Computed values

Q: What does HSE06 hybrid DFT give for monoclinic CsMgNiCl<sub>6</sub> (C2, No. 5)?
A: The calculated smallest direct band-gap energy E<sub>g</sub>,dir is 1.51 eV.

Q: What does HSE06 hybrid DFT give for Y4Se5S (C2/m)?
A: The calculated smallest direct band-gap energy E<sub>g</sub>,dir is 0.99 eV and the calculated E<sub>g</sub>^SOC is 0.87 eV.

Q: What does r2SCAN+rVV10 give for monoclinic Cs<sub>2</sub>Ba<sub>3</sub>Cu<sub>2</sub>Sb<sub>2</sub>S<sub>10</sub> (C2/m, No. 12)?
A: The calculated smallest direct band-gap energy E<sub>g</sub>,dir is 1.64 eV and the calculated E<sub>g</sub>^SOC is 1.54 eV.

Task: estimate the r2SCAN meta-GGA result for cubic TaFeRuGa (F-43m, No. 216).
Answer: calculated smallest direct band-gap energy E<sub>g</sub>,dir 0.34 eV and calculated E<sub>g</sub>^SOC 0.23 eV

Q: What does HSE06 hybrid DFT give for monoclinic Ag<sub>2</sub>In<sub>2</sub>SnS<sub>6</sub> (C2/m, No. 12)?
A: The calculated smallest direct band-gap energy E<sub>g</sub>,dir is 1.86 eV, the calculated E<sub>g</sub>^SOC is 1.57 eV and the calculated minimum direct band gap with spin-orbit coupling is 1.85 eV.

Task: estimate the HSE06 hybrid DFT result for trigonal ScInMo<sub>2</sub>O<sub>8</sub> (P-3m1, No. 164).
Answer: calculated smallest direct band-gap energy E<sub>g</sub>,dir 3.75 eV and calculated E<sub>g</sub>^SOC 3.71 eV

Q: What does HSE06 hybrid DFT give for orthorhombic Ba<sub>2</sub>ZnP<sub>2</sub> (Ibam, No. 72)?
A: The calculated smallest direct band-gap energy E<sub>g</sub>,dir is 1.39 eV and the calculated E<sub>g</sub>^SOC is 1.22 eV.

Q: What does HSE06 hybrid DFT give for tetragonal Gd<sub>5</sub>AgS<sub>8</sub> (I-4, No. 82)?
A: The calculated smallest direct band-gap energy E<sub>g</sub>,dir is 2.74 eV.

Task: estimate the HSE06 hybrid DFT result for SrTe2O6 (P312).
Answer: calculated smallest direct band-gap energy E<sub>g</sub>,dir 3.76 eV, calculated E<sub>g</sub>^SOC 3.19 eV and calculated minimum direct band gap with spin-orbit coupling 3.58 eV

Task: estimate the HSE06 hybrid DFT result for trigonal CsPdScCl<sub>6</sub> (P312, No. 149).
Answer: calculated smallest direct band-gap energy E<sub>g</sub>,dir 3.48 eV

Task: estimate the HSE06 hybrid DFT result for tetragonal Pr<sub>2</sub>Mn<sub>2</sub>O<sub>3</sub>Se<sub>2</sub> (I4/mmm, No. 139) (remark: 4f levels left out).
Answer: calculated smallest direct band-gap energy E<sub>g</sub>,dir 3.12 eV

Q: What does r2SCAN meta-GGA give for PtAgTlH6 (P312)?
A: The calculated smallest direct band-gap energy E<sub>g</sub>,dir is 2.37 eV and the calculated E<sub>g</sub>^SOC is 0.76 eV.